Simulation summary

- ordered Cs₂S₀.₅Se₀.₅ (R3̄m, rhombohedral): PET-OMAD-S (machine-learned potential) volume 45 Å³ per atom
- MgVO₂ (C2/m, monoclinic), ε_[100] = +2%, uniaxial: MACE-MPA-0+D3(BJ) (machine-learned potential) volume 10 Å³ per atom
- AlB₂ (P6/mmm, hexagonal): LAK volume 8 Å³ per atom
- InAl4N5 (R-3m), at 8 GPa: DFT-r2SCAN volume 9 Å³ per atom